[PBE+D3] Si2CO6 (space group C2): hole mass (harmonic mean over directions) = 2.778 m_e
[DFT (LDA)] ordered AlSe₀.₅S₀.₅ (space group R3m), under 4.5 GPa: hole mass (harmonic mean over directions) = 0.378 m_e